{"compound": "intermetallic Ag₃In₄Bi", "space_group": "Pm, No. 6", "method": "PBEsol", "average of the 5 shortest interatomic distances from the Bi site [Å]": 3.045}